V atom dissolved interstitially in amorphous TaB2, largest interstitial voids as initial sites, relaxed, arithmetic mean over sites; r²SCAN (remark: a learned potential made the glass); Bader partial charge of vanadium at rest, not at the saddle point: 1.02 e; Bader volume of V at rest: 8.9 Å3; magnetic moment of V at rest (not at a saddle point): 0 μB; first-neighbour distance of the V atom at its local energy minimum: 2.11 angstrom